Calculated properties

| Crystal | Symmetry | Case | Functional | Remark | Result | lab value |
|---|---|---|---|---|---|---|
| Mo4NiGaC2 | P-6m2 | on the lattice of V4NiGaC2 | r2SCAN meta-GGA | - | reflectance at 589 nm 56.16 %; refractive index at 589 nm 2.982; extinction coefficient at 589 nm 3.369; refractive index at 193 nm 2.087; extinction coefficient at 193 nm 2.364 | - |
| HfTiRhAu₃ | P4mm, #99 | - | r2SCAN meta-GGA | - | reflectance at 589 nm 49.70 %; refractive index at 589 nm 4.044; extinction coefficient at 589 nm 2.591; extinction coefficient at 193 nm 2.396 | - |
| TiAl₂ | Cmmm, #65 | - | r2SCAN meta-GGA | - | reflectance at 589 nm 56.11 %; refractive index at 589 nm 3.217; extinction coefficient at 589 nm 3.396; refractive index at 193 nm 1.488; extinction coefficient at 193 nm 3.113 | - |
| Hf₂RhZn₃ | P4mm, #99 | - | r2SCAN meta-GGA | - | reflectance at 589 nm 56.78 %; refractive index at 589 nm 2.830; extinction coefficient at 589 nm 3.395; refractive index at 193 nm 1.232; extinction coefficient at 193 nm 2.457 | - |
| Ru₂AgCu₅ | P3m1, #156 | under uniaxial strain of -3% in the [0001] direction | DFT (PBEsol) | - | reflectance at 589 nm 66.31 %; refractive index at 589 nm 2.478; extinction coefficient at 589 nm 4.162; refractive index at 193 nm 1.118; extinction coefficient at 193 nm 1.863 | - |
| TaTi₂C | Cmmm, #65 | keeping the HfTi₂C lattice | DFT (PBEsol) | - | reflectance at 589 nm 51.61 %; refractive index at 589 nm 3.115; extinction coefficient at 589 nm 2.970; refractive index at 193 nm 1.542; extinction coefficient at 193 nm 2.194 | - |
| URu2Si2 | I4/mmm | - | r2SCAN meta-GGA | not the ground state | reflectance at 589 nm 47.93 %; refractive index at 589 nm 3.662; extinction coefficient at 589 nm 2.529; refractive index at 193 nm 2.040; extinction coefficient at 193 nm 1.834 | - |
| Pd5PbSb | P4/mmm | - | DFT-LDA | - | reflectance at 589 nm 65.66 %; extinction coefficient at 589 nm 4.098; refractive index at 193 nm 1.446; extinction coefficient at 193 nm 1.768 | - |
| Al₄BN₄As | R3m, #160 | at p = 1 GPa | r2SCAN meta-GGA | - | reflectance at 589 nm 34.95 %; refractive index at 589 nm 1.865; extinction coefficient at 589 nm 1.805; refractive index at 193 nm 1.882; extinction coefficient at 193 nm 1.007 | - |
| PrRhNiGeSb | P4/nmm, #129 | - | DFT (PBEsol) | - | reflectance at 589 nm 53.60 %; refractive index at 589 nm 2.841; extinction coefficient at 589 nm 3.121; refractive index at 193 nm 1.917; extinction coefficient at 193 nm 1.943 | - |
| KNbO3 | Pm-3m | +1% uniaxial strain along [001] | HSE06+BSE | - | reflectance at 589 nm 20.40 %; refractive index at 589 nm 2.648 | unstrained KNbO3 (Amm2): refractive index = 2.3 |
| K2MnFCl4 | P4/mmm | - | DFT (PBEsol) | - | reflectance at 589 nm 11.00 %; refractive index at 589 nm 1.978; extinction coefficient at 589 nm 0.148; refractive index at 193 nm 1.790; extinction coefficient at 193 nm 0.194 | - |
| TaTi₃C₂Ge₂ | Pmm2, #25 | under uniaxial strain of +0.8% in the [001] direction | DFT (PBEsol) | - | reflectance at 589 nm 49.16 %; refractive index at 589 nm 3.809; extinction coefficient at 589 nm 2.616; refractive index at 193 nm 1.565; extinction coefficient at 193 nm 2.534 | - |
| Mn₂FePtPd₂ | P4mm, #99 | +3% strain along the [110] axis, no transverse cell relaxation | DFT (PBEsol) | not the ground state | reflectance at 589 nm 54.37 %; refractive index at 589 nm 2.814; extinction coefficient at 589 nm 3.181; refractive index at 193 nm 1.074; extinction coefficient at 193 nm 1.654 | - |
| indium(II) telluride-II | - | - | rMGGAC | - | reflectance at 589 nm 25.58 %; refractive index at 589 nm 2.985; extinction coefficient at 589 nm 0.406; refractive index at 193 nm 1.544; extinction coefficient at 193 nm 1.481 | - |
| ZnAl₂S₂TeSe | P1, #1 | - | HSE06+BSE | - | reflectance at 589 nm 21.21 %; refractive index at 589 nm 2.708 | - |
| Sr₂Pt₄Si₃ | I4̄m2, #119 | -3% (100) biaxial strain | r2SCAN meta-GGA | doubtful: the k-mesh, or the interpolation on it, may be too coarse | reflectance at 589 nm 47.48 %; refractive index at 589 nm 2.423; extinction coefficient at 589 nm 2.596 | - |
| Fe₅Al₃ | Cmmm, #65 | under uniaxial strain of +1.5% in the [001] direction | DFT (PBEsol) | doubtful | reflectance at 589 nm 57.92 %; extinction coefficient at 589 nm 3.586; extinction coefficient at 193 nm 1.978 | - |
| CdCu3O4 | Pm-3n | - | r2SCAN meta-GGA | - | reflectance at 589 nm 25.12 %; refractive index at 589 nm 1.772; extinction coefficient at 589 nm 1.335; refractive index at 193 nm 1.378; extinction coefficient at 193 nm 1.463 | - |
| coesite (silicon(IV) oxide) | - | +2% (100) biaxial strain | G0W0+BSE | - | reflectance at 589 nm 5.306 %; refractive index at 589 nm 1.599; refractive index at 193 nm 1.754; extinction coefficient at 193 nm 0.000 | unstrained SiO2 (coesite, monoclinic, C2/c): refractive index = 1.599 (at 589 nm) |
| Hf₃In₂ | R3̄m, #166 | at p = 2 GPa | SCAN+rVV10 | - | reflectance at 589 nm 52.13 %; refractive index at 589 nm 3.543; extinction coefficient at 589 nm 2.995; refractive index at 193 nm 1.472; extinction coefficient at 193 nm 2.407 | - |
| B2 TiRu | Pm3̄m, #221 | strained +4.5% in shear between [110] and [001] | r2SCAN meta-GGA | - | reflectance at 589 nm 59.46 %; refractive index at 589 nm 5.600; extinction coefficient at 589 nm 3.420; refractive index at 193 nm 0.851; extinction coefficient at 193 nm 2.862 | - |
| MgTi₃C | Pm3̄m, #221 | - | MS-PBEl | - | reflectance at 589 nm 55.44 %; refractive index at 589 nm 2.850; extinction coefficient at 589 nm 3.280; refractive index at 193 nm 1.403; extinction coefficient at 193 nm 2.262 | - |
| molybdenum iron boride | P4/mbm, #127 | +0.8% (110) biaxial strain | DFT (PBEsol) | - | reflectance at 589 nm 58.26 %; refractive index at 589 nm 3.709; extinction coefficient at 589 nm 3.656; refractive index at 193 nm 1.724; extinction coefficient at 193 nm 2.728 | - |
| InB₂ | P6/mmm, #191 | - | DFT (PBEsol) | - | reflectance at 589 nm 92.96 %; extinction coefficient at 589 nm 5.239; refractive index at 193 nm 2.082; extinction coefficient at 193 nm 3.020 | - |
| Hf7Ru | I4/mmm | - | rSCAN | - | reflectance at 589 nm 57.59 %; refractive index at 589 nm 2.899; extinction coefficient at 589 nm 3.484; refractive index at 193 nm 1.427; extinction coefficient at 193 nm 2.243 | - |
| W₂Si | P3̄1m, #162 | +1% (0001) biaxial strain | DFT (PBEsol) | - | reflectance at 589 nm 50.72 %; refractive index at 589 nm 4.601; extinction coefficient at 589 nm 2.443; refractive index at 193 nm 1.446; extinction coefficient at 193 nm 2.604 | - |
| Mg₃AuAg₂ | P4/mmm, #123 | - | r2SCAN meta-GGA | - | reflectance at 589 nm 77.14 %; refractive index at 589 nm 1.827; extinction coefficient at 589 nm 4.897; refractive index at 193 nm 0.715; extinction coefficient at 193 nm 1.363 | - |
| Pt₅Ag | Cmmm, #65 | - | DFT (PBEsol) | - | reflectance at 589 nm 72.64 %; refractive index at 589 nm 1.966; extinction coefficient at 589 nm 4.466; refractive index at 193 nm 1.449; extinction coefficient at 193 nm 1.324 | - |
| CuNbSe3 | R-3 | - | r2SCAN meta-GGA | - | reflectance at 589 nm 43.12 %; extinction coefficient at 589 nm 2.302; refractive index at 193 nm 1.852; extinction coefficient at 193 nm 1.644 | - |
| Ag₄ZnCdO₈ | F4̄3m, #216 | - | r2SCAN meta-GGA | doubtful: the cells may be in different spin or electronic states, so their differences needn't come from the stated change | reflectance at 589 nm 50.30 %; refractive index at 589 nm 3.066; extinction coefficient at 589 nm 2.854; refractive index at 193 nm 1.064; extinction coefficient at 193 nm 0.486 | - |
| NiAu₂ | I4/mmm, #139 | - | r2SCAN meta-GGA | - | reflectance at 589 nm 60.48 %; refractive index at 589 nm 2.490; extinction coefficient at 589 nm 3.608; extinction coefficient at 193 nm 1.645 | - |